DFT results

* CaV4O11 (C2/m): r2SCAN meta-GGA calculated density 3.09 g/cm3, energy above the convex hull of competing phases 15 meV atom⁻¹, atomisation energy per atom 5.90 eV atom⁻¹
* BaIr2P2 (P3221), temperature: 300: Boltzmann equation in r2SCAN κl,avg at T = 300 K (r²SCAN) 6.6 W/m-K, minimum over directions of the lattice thermal conductivity κl at 300 K from r2SCAN Boltzmann transport 5.69 W/m-K, κL,max/κL,min at 300 K (r2SCAN, BTE) 1.48, mean relative spectral width of the phonon modes at 300 K from Boltzmann transport theory at the r²SCAN level 0.77 %, r2SCAN BTE coherent share of κ_lat at 300 K 1.65 %
* BaBi3O4SeI (Pm): r2SCAN meta-GGA net spin moment 0.0 Bohr magnetons per atom
* TiP2O6S (Fdd2): r2SCAN+rVV10 heat of formation -2.3 eV atom⁻¹
* (023)-oriented LaSc2Te4 surface (Cmcm): r2SCAN+rVV10 workfunction 4.1 eV
* CsTlBr3 (Fm-3m): r2SCAN+rVV10 shear modulus of elasticity 7 GPa, tensile modulus 19 GPa
* GaO (Pnnm): r2SCAN with independent particles and HSE06's gap, at 589 nm refractive-index anisotropy Δn at 589 nm (when below the direct energy gap) 0.234, sub-direct-gap refractive index n(589 nm) 2.07
* Ru2Os4Ir (P63/mmc): r2SCAN meta-GGA net spin moment 0.0 Bohr magnetons per atom